Computed values

Task: estimate the B2GP-PLYP-D3(BJ)//ωB97X-D3(BJ) result for Br-atom loss on electron ionization of gaseous HfCl2Br (products: HfCl2⁺ + Br + 2 e⁻) (remark: not checked against measurements).
Answer: 0 K thermochemical threshold energy 12.03 eV

Task: estimate the PBE0-D3(BJ)//ωB97X-D3(BJ) result for the gas-phase ion-pair formation e⁻ + Ir(OMe)2 → Ir(OMe)⁻ + OCH3⁺ (rearranged) + e⁻ (remark: not checked against measurements; a ground state's spin is unsure).
Answer: 0 K thermochemical threshold energy 9.56 eV